Simulation summary

Crystal & Space group & Case & expt. & Theory & Remark & Result \\
\hline
HfZrCN & R3m & neutral Zr vacancy, 28-atom cell, from the pure elements & - & rSCAN & doubtful: it includes the strain energy of another functional's geometry & formation energy 5.21 eV \\
3R-MoSSe & R3m & 2D slab, 2-layer-thick film & - & LDA & - & cleavage energy 0.36 J/m2 \\
ordered GaSe$_{0.25}$S$_{0.75}$ & Imm2 & neutral S on the Se site (SSe), 32-site supercell, all Δμ = 0 relative to the elemental phases & - & SevenNet-0+D3(BJ) (machine-learned potential) & - & formation energy -0.30 eV \\
clausthalite (lead selenide) & - & (001)-oriented surface, 18.3 Å thick film & - & PW91 & - & ionization energy 4.43 eV \\
NaAlTe$_2$ & Amm2 & neutral Al on the Na site (AlNa), 36-site supercell, all Δμ = 0 relative to the elemental phases & - & LDA & doubtful: it includes the strain energy of another functional's geometry & formation energy 0.41 eV \\
Al2CTe & R3m & neutral H interstitial, 28-atom cell, from the pure elements & - & PBE+D3(BJ) & - & formation energy -0.09 eV \\
Tl$_2$Te$_5$ & I4/m & - & - & SCAN & - & volume 35.7 Å³/atom \\
Ag$_3$Cu$_3$Sn$_2$ & Pm & - & - & r²SCAN & - & lattice constant a 5.033 Å; lattice constant b 4.544 Å; lattice constant c 5.770 Å \\
alpha-silver(II) fluoride & - & - & - & LDA & - & density of states within about 0.4 eV of the Fermi level 0.552 states/eV per atom \\
NaFeAs & - & (100) film, about 8 Å thick (on the ordered crystal's own axes), with Sn for the outermost As & - & r²SCAN & - & net magnetic moment 0.88 μB/atom \\
Rb$_4$PtPdC$_4$(11$\bar{2}$0) surface & P$\bar{3}$m1 & 10.7 Å thick film & - & GGA-PBEsol & - & surface energy 0.33 J/m2 \\
halite (sodium chloride) & - & (110)-oriented surface, 5.9 Å thick film & NaCl (Fm-3m): ionisation energy 8.54 eV (photoelectric threshold) & PBE+D3 & - & ionization energy 6.05 eV \\